Computed values

HgSnCO (R3m), (11-20) surface, 10.9 Å film / DFT (PBE) / avg. NN distance rNN 2.056 Å / slab thickness between the outermost nuclei 10.20 Å / minimum distance between any two atoms 1.950 Å
MnCo2Au(110) surface (Pmm2, no. 25), thickness t = 4.3 Å / DFT (PBE) / electronic density of states near the Fermi level (within about 0.2 eV) 0.955 states/eV per atom / near-EF spin polarization -70.10 % / max. atomic spin moment ms 3.790 μ_B
zinc-blende CdTe (F-43m, no. 216), neutral Te interstitial (Te_i), 32 atoms/cell / DFT (PBE) / largest atomic shift in the host crystal 1.448 Å
SbBN2 (P-3m1, no. 164), C substitutional on N (C_N) (next to 3 B), 1 out of 16 / HSE06@PBE / computed HOMO-LUMO gap 1.420 eV / M_tot per cell 1 μ_B / max. atomic spin moment ms 0.178 μ_B